DFT (r2SCAN) gives MnGaSn [I4/mmm] a shortest Mn–Ga bond length of 2.69 Å and a shortest Ga–Sn bond length of 2.73 Å. DFT (r2SCAN) gives IrNiMg4 [P4/mmm] a compression modulus of 71 GPa. DFT (r2SCAN) predicts that Zn2TiY [P4/mmm] has a ρλ along the worst axis of 33.3 ×10⁻¹⁶ Ω m². DFT (r2SCAN) predicts that Nb4Co5Bi5 [I-4] has a shortest Nb–Co bond length of 2.45 Å and a shortest Co–Bi bond length of 2.56 Å. DFT (r2SCAN) gives GdAgS2 [P41212] a 4d orbital population per Ag atom (occupied states) of 9.8, an occupied Ag 4d band center relative to the valence band maximum of -3.47 eV, a 5d orbital population per Gd atom (occupied states) of 1.8, a 4f orbital population per Gd atom (occupied states) of 7.1, an occupied Gd 4f band center relative to the valence band maximum of -4.91 eV and a 3p orbital population per S atom (occupied states) of 4.8. DFT (r2SCAN) predicts that NdAlGe2O7 [P21/c] has an energy offset between the first and second valence bands of 0.00 eV. DFT (r2SCAN) gives GaMnRh2 [P4/mmm] a 4d orbital population per Rh atom (occupied states) of 8.4, a barycentre of the filled part of the Rh 4d band referenced to the Fermi energy of -2.76 eV, a 3d orbital population per Mn atom (occupied states) of 5.5, a barycentre of the filled part of the Mn 3d band referenced to the Fermi energy of -2.89 eV, a 4s orbital population per Ga atom (occupied states) of 1.1 and a barycentre of the filled part of the Ga 4s band referenced to the Fermi energy of -7.58 eV. DFT (r2SCAN) gives AlInRh2Fe2Ti2 [P-4m2] a 11 component of the elastic stiffness tensor in Voigt notation of 275 GPa, a 12 component of the elastic stiffness tensor in Voigt notation of 64.8 GPa, a 13 component of the elastic stiffness tensor in Voigt notation of 131 GPa, a 33 component of the elastic stiffness tensor in Voigt notation of 227 GPa, a 44 component of the elastic stiffness tensor in Voigt notation of 94.2 GPa and a 66 component of the elastic stiffness tensor in Voigt notation of 42.3 GPa. r²SCAN+rVV10 gives C4H18Cl2CuN10O2 [P-1] a shortest O–H bond length of 0.97 Å, a shortest N–H bond length of 1.01 Å, a shortest C–N bond length of 1.30 Å, a shortest Cu–N bond length of 1.94 Å and a shortest H–Cl bond length of 2.12 Å. DFT (r2SCAN) gives YAu2Zn [Pnma] a reflectance at a wavelength of 450 nm of 52 %, a reflectance at a wavelength of 550 nm of 56 %, a reflectance at a wavelength of 633 nm of 60 % and a reflectance at a wavelength of 650 nm of 62 %. r²SCAN+rVV10 predicts that RbPb2InCl8 [P2/m] has a convex hull distance ΔE_hull of 88 meV/atom, a cohesive energy per atom of 3.22 eV per atom, a density ρ of 4.05 g/cm^3 and a formation enthalpy with spin-orbit coupling of -1.488 eV per atom. r²SCAN+U predicts that FeGa2GeO6 [C2/c] has a mean atomic volume of 10.7 Å^3/atom.